Calculated properties

crystal & case & theory & remark & result \\
\hline
m-ZrO2 (011) slab in vacuum (P21/c, 6 cation layers) & before adsorption & r²SCAN+rVV10 & not checked against measurements & effective coordination number (ECoN) of cation layer 1, counted from the surface (average of the two surfaces) 5.2; effective coordination number (ECoN) of cation layer 2, counted from the surface (average of the two surfaces) 6.45; effective coordination number (ECoN) of cation layer 3, counted from the surface (average of the two surfaces) 6.8 \\
a free-standing (100) film of 6 cation layers cut from antipolar orthorhombic (Pbca) HfO2 & indexed on a 10.0 × 5.2 × 5.0 Å cell, with 3 H2O taken up on each face per 26 Å² cell & r²SCAN+rVV10 & not checked against measurements & effective coordination number (ECoN) of cation layer 1, counted from the surface (average of the two surfaces) 6.8; effective coordination number (ECoN) of cation layer 2, counted from the surface (average of the two surfaces) 6.9; effective coordination number (ECoN) of cation layer 3, counted from the surface (average of the two surfaces) 6.9 \\
vacuum-separated Hf0.5Zr0.5O2 (011) slab containing 8 cation planes and constructed from the nonpolar orthorhombic structure (space group Pbcn) & Miller indices referred to a 4.9 × 5.7 × 5.2 Å cell, alternating Hf and Zr planes, clean surface & r²SCAN+rVV10 & not checked against measurements & eff. coordination no., cation layer 1 from the higher-vacuum-level side 4.5; eff. coordination no., cation layer 2 from the higher-vacuum-level side 5.6; eff. coordination no., cation layer 3 from the higher-vacuum-level side 5.9; eff. coordination no., cation layer 4 from the higher-vacuum-level side 5.8; eff. coordination no., cation layer 5 from the higher-vacuum-level side 5.8; eff. coordination no., cation layer 6 from the higher-vacuum-level side 5.9 \\
isolated slab of 5 cation layers cleaved from bulk rutile TiO2 (P42/mnm) along the (001) plane & before adsorption & r²SCAN+rVV10 & not checked against measurements & effective coordination number (ECoN) of cation layer 1, counted from the surface (average of the two surfaces) 3.85; effective coordination number (ECoN) of cation layer 2, counted from the surface (average of the two surfaces) 5.3; effective coordination number (ECoN) of cation layer 3, counted from the surface (average of the two surfaces) 5.2 \\